| formula | space group | theory | result |
|---|---|---|---|
| Zn3ScP3 | #194 | r²SCAN | band gap pressure coefficient -16.4 meV/GPa; calculated V(dE_g/dV) 1.41 eV; calculated change in the smallest direct energy gap per unit volumetric strain 1.28 eV; inverse volume compressibility 86.0 GPa |
| Cs3RuO3 | Cmcm | r2SCAN+rVV10 | band gap pressure coefficient -2.7 meV/GPa; calculated V(dE_g/dV) 0.09 eV; calculated change in the smallest direct energy gap per unit volumetric strain 0.07 eV; normalized volume derivative of the magnetic moment, (V/M)(dM/dV) 0.09; inverse volume compressibility 31.7 GPa |
| Nb2WO6 | P42/mnm | r2SCAN+U | band gap pressure coefficient 2.8 meV/GPa; calculated V(dE_g/dV) -0.67 eV; calculated change in the smallest direct energy gap per unit volumetric strain -1.22 eV; normalized volume derivative of the magnetic moment, (V/M)(dM/dV) 0.49; inverse volume compressibility 242 GPa |
| Co3Mg2CuO8 | #160 | r2SCAN+U | band gap pressure coefficient 0.8 meV/GPa; calculated V(dE_g/dV) -0.15 eV; calculated change in the smallest direct energy gap per unit volumetric strain 0.22 eV; normalized volume derivative of the magnetic moment, (V/M)(dM/dV) 0.26; inverse volume compressibility 193 GPa |
| YF3 | #165 | r²SCAN | band gap pressure coefficient 42.5 meV/GPa; calculated V(dE_g/dV) -5.82 eV; calculated change in the smallest direct energy gap per unit volumetric strain -5.84 eV; inverse volume compressibility 137 GPa |
| Zr2Cs3I9 | #194 | r2SCAN+rVV10 | band gap pressure coefficient -78.1 meV/GPa; calculated V(dE_g/dV) 1.10 eV; calculated change in the smallest direct energy gap per unit volumetric strain 0.40 eV; inverse volume compressibility 14.1 GPa |
| V2Sr3O8 | #166 | r²SCAN | band gap pressure coefficient 14.8 meV/GPa; calculated V(dE_g/dV) -1.30 eV; calculated change in the smallest direct energy gap per unit volumetric strain -1.19 eV; inverse volume compressibility 87.8 GPa |
| C8H10BrNO | P-1 | r2SCAN+rVV10 | band gap pressure coefficient -20.5 meV/GPa; calculated V(dE_g/dV) 0.32 eV; calculated change in the smallest direct energy gap per unit volumetric strain 0.30 eV; inverse volume compressibility 15.8 GPa |
| cubic antiperovskite Mg3SbN | - | r²SCAN | band gap pressure coefficient 24.0 meV/GPa; calculated V(dE_g/dV) -2.07 eV; calculated change in the smallest direct energy gap per unit volumetric strain 0.75 eV; inverse volume compressibility 86.1 GPa |
| LaBiOTe2 | P4/nmm | r2SCAN+rVV10 | band gap pressure coefficient -41.2 meV/GPa; calculated V(dE_g/dV) 2.11 eV; calculated change in the smallest direct energy gap per unit volumetric strain 1.57 eV; inverse volume compressibility 51.3 GPa |
| RhGaPdO6 | #102 | r²SCAN | band gap pressure coefficient -5.0 meV/GPa; calculated V(dE_g/dV) 1.12 eV; calculated change in the smallest direct energy gap per unit volumetric strain 0.95 eV; normalized volume derivative of the magnetic moment, (V/M)(dM/dV) 0.69; inverse volume compressibility 227 GPa |
| YRuF6 | C2/m | r²SCAN | band gap pressure coefficient 16.4 meV/GPa; calculated V(dE_g/dV) -0.23 eV; calculated change in the smallest direct energy gap per unit volumetric strain -0.23 eV; normalized volume derivative of the magnetic moment, (V/M)(dM/dV) 0.01; inverse volume compressibility 14.0 GPa |
| NH5SnPO4F | #62 | r2SCAN+rVV10 | band gap pressure coefficient -46.7 meV/GPa; calculated V(dE_g/dV) 1.39 eV; calculated change in the smallest direct energy gap per unit volumetric strain 1.77 eV; inverse volume compressibility 29.8 GPa |
| LaPS4 | #11 | r2SCAN+rVV10 | band gap pressure coefficient -199 meV/GPa; calculated V(dE_g/dV) 3.66 eV; calculated change in the smallest direct energy gap per unit volumetric strain 3.03 eV; inverse volume compressibility 18.4 GPa |
| Ba3Fe2MoO9 | P-3m1 | r2SCAN+U | band gap pressure coefficient -19.4 meV/GPa; calculated V(dE_g/dV) 2.81 eV; calculated change in the smallest direct energy gap per unit volumetric strain 2.58 eV; normalized volume derivative of the magnetic moment, (V/M)(dM/dV) 0.02; inverse volume compressibility 145 GPa |
| ZrAgF5 | #71 | r²SCAN | band gap pressure coefficient -46.3 meV/GPa; calculated V(dE_g/dV) 1.79 eV; calculated change in the smallest direct energy gap per unit volumetric strain 4.23 eV; inverse volume compressibility 38.8 GPa |
| Sr6As3N | #14 | r2SCAN+rVV10 | band gap pressure coefficient 36.6 meV/GPa; calculated V(dE_g/dV) -1.55 eV; calculated change in the smallest direct energy gap per unit volumetric strain -2.04 eV; inverse volume compressibility 42.3 GPa |
| BaB2S4 | #167 | r2SCAN+rVV10 | band gap pressure coefficient -26.9 meV/GPa; calculated V(dE_g/dV) 0.54 eV; inverse volume compressibility 19.9 GPa |
| PtSr2O4 | #55 | r²SCAN | band gap pressure coefficient 11.1 meV/GPa; calculated V(dE_g/dV) -1.23 eV; calculated change in the smallest direct energy gap per unit volumetric strain -1.73 eV; inverse volume compressibility 111 GPa |
| LiV2O5 | Pnma | r2SCAN+U | band gap pressure coefficient -4.0 meV/GPa; calculated V(dE_g/dV) 0.28 eV; calculated change in the smallest direct energy gap per unit volumetric strain 0.24 eV; normalized volume derivative of the magnetic moment, (V/M)(dM/dV) 0.07; inverse volume compressibility 68.8 GPa |
| Al9KO14 | #14 | r²SCAN | band gap pressure coefficient 35.8 meV/GPa; calculated V(dE_g/dV) -5.82 eV; calculated change in the smallest direct energy gap per unit volumetric strain -5.75 eV; inverse volume compressibility 162 GPa |
| NbLaCa2O6 | #7 | r²SCAN | band gap pressure coefficient 7.3 meV/GPa; calculated V(dE_g/dV) -1.01 eV; calculated change in the smallest direct energy gap per unit volumetric strain -0.80 eV; inverse volume compressibility 138 GPa |
| SrSnO3 | Cmcm | r²SCAN | band gap pressure coefficient 59.5 meV/GPa; calculated V(dE_g/dV) -8.42 eV; calculated change in the smallest direct energy gap per unit volumetric strain -8.54 eV; inverse volume compressibility 142 GPa |
| PdK2C2 | #164 | r²SCAN | band gap pressure coefficient 35.4 meV/GPa; calculated V(dE_g/dV) -0.99 eV; calculated change in the smallest direct energy gap per unit volumetric strain -1.05 eV; inverse volume compressibility 28.1 GPa |